{"formula": "AlRu4Ti3(100)", "sg": "I4/mmm, #139", "case": "film 8.6 angstroms in thickness", "xc": "HSE", "density of states within about 0.2 eV of the Fermi level [states/eV per atom]": 0.405}
{"formula": "HfN4TiZr2", "sg": "P-6m2, #187", "xc": "r²SCAN", "density of states within about 0.2 eV of the Fermi level [states/eV per atom]": 0.285}
{"formula": "Ag3Au2La3(10-10)", "sg": "P-62m, #189", "case": "film 12.9 angstroms in thickness", "xc": "HSE", "remark": "doubtful", "density of states within about 0.2 eV of the Fermi level [states/eV per atom]": 0.721}
{"formula": "MnPt3", "sg": "P6_3/mmc, #194", "xc": "TM", "density of states within about 0.2 eV of the Fermi level [states/eV per atom]": 0.876, "spin polarisation near the Fermi level [%]": 9.87, "largest spin moment on one atom [μB]": 3.791, "experimental value": "MnPt3 (Cu3Au type, Pm-3m): ordered moment = 3.64 μB (for Mn)"}
{"formula": "B19′ PdTi(010)", "case": "film 11.3 angstroms in thickness", "xc": "GGA-PBEsol", "density of states within about 0.2 eV of the Fermi level [states/eV per atom]": 1.359}
{"formula": "Mg5Zn", "sg": "P-6m2", "case": "(11-20) surface, 9.4 Å film", "xc": "r2SCAN+D3(BJ)", "remark": "doubtful", "density of states within about 0.2 eV of the Fermi level [states/eV per atom]": 0.404}
{"formula": "Pt3Ge2Si2", "sg": "C2/m", "case": "(001) surface, 5.0 Å film", "xc": "HSE", "remark": "doubtful", "density of states within about 0.2 eV of the Fermi level [states/eV per atom]": 0.462}
{"formula": "AlIr2Zn", "sg": "Fm-3m, #225", "xc": "LDA", "density of states within about 0.2 eV of the Fermi level [states/eV per atom]": 0.266, "mean Fermi velocity [10⁵ m/s]": 9.180}